Simulation summary

Q: What does DFT-PBEsol give for RuNi3Si8 in #221?
A: The room-temperature resistivity is 12.7 μΩ cm.